Simulation summary

HSE06 gives a neutral Sr vacancy in Ga5Sr6N [R-3c, no. 167] (24-atom cell, from the pure elements) (remark: doubtful: it includes the strain energy of another functional's geometry) a formation energy E_f of 1.62 eV. r2SCAN+rVV10+SOC predicts that a neutral Ag interstitial in AgAuS2 [C2/m] (36-atom cell, from the pure elements) (remark: doubtful: it includes the strain energy of another functional's geometry) has a formation energy E_f of 0.33 eV. PBEsol predicts that a neutral N vacancy in ScYN2 [R-3m, no. 166] (28-atom cell, from the pure elements) has a formation energy E_f of 3.25 eV. r2SCAN+rVV10 gives a neutral Ga vacancy (next to 1 P and 3 Sb) in In2Ga2PSb3 [P3m1] (32-atom cell, from the pure elements) (remark: doubtful) a formation energy E_f of 2.55 eV. HSE06 predicts that a neutral U vacancy in WUB4 [Cmmm, no. 65] (24-atom cell, from the pure elements) (remark: doubtful: it includes the strain energy of another functional's geometry) has a formation energy E_f of 5.19 eV. HSE06 predicts that neutral interstitial In in In3Sr9O2 [P-3m1, no. 164] (28-atom cell, from the pure elements) (remark: doubtful: it includes the strain energy of another functional's geometry) has a formation energy E_f of 2.55 eV. optPBE-vdW gives a neutral Sr vacancy in Ga3RuSr2 [P63/mmc, no. 194] (36-atom cell, from the pure elements) (remark: doubtful: it includes the strain energy of another functional's geometry) a formation energy E_f of 1.47 eV. r2SCAN+D3(BJ)-ATM predicts that a neutral K vacancy in KCs3Cl4 [Cmmm, no. 65] (32-atom cell, from the pure elements) has a formation energy E_f of 5.74 eV. WC predicts that a neutral Cd vacancy in ZnCdS2 [P-4m2, no. 115] (32-atom cell, from the pure elements) (remark: doubtful: it includes the strain energy of another functional's geometry) has a formation energy E_f of 3.86 eV. HSE06 gives a neutral La vacancy (site 2 of 3) in La5Si2Te [Fmmm, no. 69] (32-atom cell, from the pure elements) (remark: doubtful: it includes the strain energy of another functional's geometry) a formation energy E_f of 1.05 eV. SCAN predicts that a neutral Rb-on-Au antisite in RbMgAuTe2 [C2/m] (30-atom cell, from the pure elements) (remark: doubtful: it includes the strain energy of another functional's geometry) has a formation energy E_f of -1.28 eV. r2SCAN gives a neutral Ru vacancy (next to 9 Al, 1 Ni and 4 Ru) in Al6AgNiRu2 [Amm2, no. 38] (30-atom cell, from the pure elements) a formation energy E_f of 2.26 eV. r2SCAN gives a neutral Co vacancy (next to 6 Co) in CuCo7Nb3Ti [Cm, no. 8] (36-atom cell, from the pure elements) (remark: doubtful: the cells may be in different spin or electronic states, so their differences needn't come from the stated change) a formation energy E_f of -0.33 eV. PBEsol gives a neutral S vacancy (site 2 of 4) in Zn3MgS2Se2 [P3m1, no. 156] (64-atom cell, from the pure elements) a formation energy E_f of 3.68 eV. MACE-MPA-0 (machine-learned potential) predicts that a neutral La vacancy (site 2 of 2) in Al2TiLa3O9 [Cmmm, no. 65] (30-atom cell, from the pure elements) has a formation energy E_f of 5.36 eV. HSE06 predicts that a neutral Zr vacancy in ZrTi2N3 [P-3m1] (48-atom cell, from the pure elements) (remark: doubtful: it includes the strain energy of another functional's geometry) has a formation energy E_f of 2.60 eV. PBEsol gives a neutral Au vacancy (next to 5 Au and 7 Cu) in Au5Cu7 [C2/m] (36-atom cell, Cu-rich) a formation energy E_f of 1.10 eV. MS1 gives a neutral N interstitial in ZrNb2MoN4 [P3m1] (32-atom cell, from the pure elements) (remark: doubtful: it includes the strain energy of another functional's geometry) a formation energy E_f of 3.53 eV. PBEsol predicts that a neutral Sc vacancy in Ga6ScY2 [P-31m, no. 162] (54-atom cell, from the pure elements) (remark: doubtful) has a formation energy E_f of 2.70 eV. rVV10 gives a neutral Te vacancy (4-fold site) in CoNbTe2 [P3m1, no. 156] (36-atom cell, from the pure elements) a formation energy E_f of 2.37 eV. optPBE-vdW predicts that neutral antisite Mg on the Ca sublattice (site 1 of 2) in In12MgCa3 [P4/mmm, no. 123] (32-atom cell, from the pure elements) (remark: doubtful: it includes the strain energy of another functional's geometry) has a formation energy E_f of 1.36 eV. vdW-DF-C09 gives neutral interstitial Ru in In5Ru4La9 [I4/mmm, no. 139] (36-atom cell, from the pure elements) (remark: doubtful: it includes the strain energy of another functional's geometry) a formation energy E_f of 0.80 eV. MACE-MPA-0 (machine-learned potential) gives a neutral Mg vacancy in Al7Mg2Ba3 [C2/m, no. 12] (36-atom cell, from the pure elements) a formation energy E_f of 0.94 eV. PET-OMat-S (machine-learned potential) gives neutral antisite As on the Ga sublattice (site 2 of 4) in Ga4In2As5Sb [Pm, no. 6] (24-atom cell, from the pure elements) a formation energy E_f of 1.56 eV.